Simulation summary

crystal  symmetry  system  method  remark  E_f [eV]
AuHf₂  I4/mmm, No. 139  neutral vacancy on the hafnium sublattice (V_Hf), Hf-rich regime  r²SCAN  ends as Au on Hf's site beside a vacancy of Au  3.09
Hf₂O₆Ti  P4₂/mnm, No. 136  neutral vacancy on the hafnium sublattice (V_Hf), Hf-rich regime  r²SCAN  -  15.51
C₂NiSc  P4/nmm, No. 129  neutral vacancy on the scandium sublattice (V_Sc), Sc-rich regime  r²SCAN  ends as Ni on Sc's site beside a vacancy of Ni  4.90
CuAu-type NiPt  -  neutral vacancy on the platinum sublattice (V_Pt), Pt-rich regime  r²SCAN  ends as Ni on Pt's site, 4.6 Å from a vacancy of Ni  1.50
Ca₃Ni₃Si₂  Pnma, No. 62  neutral vacancy on the calcium sublattice (V_Ca), 4c position, (x, y, z) = (0.14, 0.25, 0.43), calcium-rich environment  r²SCAN  -  2.25
Ag₂O₄SiZn  I-4, No. 82  neutral vacancy on the silicon sublattice (V_Si), Si-rich regime  r²SCAN  ends as Ag on Si's site, 4.1 Å from a vacancy of Ag  11.98
In₂TiO₅ (indium titanate)  Pnma, No. 62  neutral vacancy on the titanium sublattice (V_Ti), Ti-rich regime  r²SCAN  -  13.93
LaSnZn  P6₃/mmc, No. 194  neutral vacancy on the tin sublattice (V_Sn), Sn-rich regime  r²SCAN  ends as Zn on Sn's site, 4.8 Å from a vacancy of Zn  2.46
Lu₂O₅Ti  Pnma, No. 62  neutral vacancy on the titanium sublattice (V_Ti), Ti-rich regime  r²SCAN  -  13.61
CeRh₃  Pm-3m, No. 221  neutral vacancy on the cerium sublattice (V_Ce), Ce-rich regime  r²SCAN  ends as Rh on Ce's site, 4.9 Å from a vacancy of Rh  4.60
stannite Cu2HgSiTe4  I-42m  neutral Si vacancy, Si-rich  r2SCAN+rVV10  ends as Cu on Si's site, 4.2 Å from a vacancy of Cu  0.81
InPd₂Y₂  P4/mbm, No. 127  neutral vacancy on the indium sublattice (V_In), In-rich regime  r²SCAN  ends as Pd on In's site beside a vacancy of Pd  2.04
Ba₃Ca₂N₆Si₂  C2/c, No. 15  neutral vacancy on the silicon sublattice (V_Si), Si-rich regime  r²SCAN  -  7.35
C₃Hf₂Ti₂  C2/m, No. 12  neutral vacancy on the hafnium sublattice (V_Hf), Hf-rich regime  r²SCAN  ends as Ti on Hf's site beside a vacancy of Ti  6.02
Nb₅Ru₄Si₄  I4/m, No. 87  neutral vacancy on the niobium sublattice (V_Nb), 2a site (0, 0, 0), Nb-rich conditions  r²SCAN  ends as Ru on Nb's site, 4.6 Å from a vacancy of Ru  2.75
SnYZn  P6₃/mmc, No. 194  neutral vacancy on the tin sublattice (V_Sn), Sn-rich regime  r²SCAN  ends as Zn on Sn's site, 4.5 Å from a vacancy of Zn  1.78
Nb₂Rh₄Zn₃  C2/m, No. 12  neutral vacancy on the niobium sublattice (V_Nb), Nb-rich regime  r²SCAN  ends as Zn on Nb's site beside a vacancy of Zn  2.40
Cu2Sb-type manganese aluminum germanide  -  neutral vacancy on the germanium sublattice (V_Ge), Ge-rich regime  r²SCAN  ends as Al on Ge's site beside a vacancy of Al  1.31
Ba₂Si₃O₈ (dibarium trisilicate)  P2₁, No. 4  neutral vacancy on the silicon sublattice (V_Si), 2a site (0.15, 0.93, 0.89), Si-rich conditions  r²SCAN  -  11.80
AgIn₃P₂Se₂  P-4m2, No. 115  neutral vacancy on the indium sublattice (V_In), Wyckoff position 2f at (0.5, 0.5, 0.26), in the In-rich limit  r2SCAN+rVV10  ends as Ag on In's site, 4.3 Å from a vacancy of Ag  2.94
stannite copper zinc tin sulfide  -  neutral vacancy on the tin sublattice (V_Sn), Sn-rich regime  r²SCAN  ends as Cu on Sn's site beside a vacancy of Cu  2.30
Bi₂CuZr₆  P-62m, No. 189  neutral vacancy on the bismuth sublattice (V_Bi), Bi-rich regime  r²SCAN  ends as Cu on Bi's site, 4.9 Å from a vacancy of Cu  3.34
O₄SnTi  Cm, No. 8  neutral vacancy on the titanium sublattice (V_Ti), 2a site (0, 0, 0), Ti-rich conditions  r²SCAN  -  14.59
aluminogermanate sodalite Al₃Ge₃ILi₄O₁₂  -  neutral vacancy on the germanium sublattice (V_Ge), Ge-rich regime  r²SCAN  ends as another defect, in which one Li atom has moved into the empty site  10.38
AgInS2  R-3m  neutral In vacancy, In-rich  r²SCAN  ends as Ag on In's site beside a vacancy of Ag  2.76
Ag₂CdS₃SeSi  Cm, No. 8  neutral vacancy on the cadmium sublattice (V_Cd), Cd-rich regime  r²SCAN  ends as Ag on Cd's site beside a vacancy of Ag  2.34
Nb4Fe2N  Fd-3m  neutral Nb vacancy, site 16c at 0 0 0, Nb-rich  r²SCAN  ends as Fe on Nb's site, 4.2 Å from a vacancy of Fe  1.80
SrSc₂O₄ (strontium scandate)  Pnma, No. 62  neutral vacancy on the scandium sublattice (V_Sc), 4c position, (x, y, z) = (0.07, 0.25, 0.39), scandium-rich environment  r²SCAN  ends as Sr on Sc's site beside a vacancy of Sr  13.17
CoNb3S6  P6322  neutral Nb vacancy, site 4f at 1/3 2/3 0.5, Nb-rich  r²SCAN  ends as Co on Nb's site beside a vacancy of Co  4.68
Mn₂S₄Zn  Fd-3m, No. 227  neutral vacancy on the manganese sublattice (V_Mn), Mn-rich regime  r²SCAN  ends as Zn on Mn's site beside a vacancy of Zn  3.08
Ca₂LaPtSr  P4/mmm, No. 123  neutral vacancy on the lanthanum sublattice (V_La), La-rich regime  r²SCAN  ends as Sr on La's site beside a vacancy of Sr  1.22
Ag2ZnSnS4  I-42m  neutral Sn vacancy, Sn-rich  r²SCAN  ends as Zn on Sn's site beside a vacancy of Zn  4.18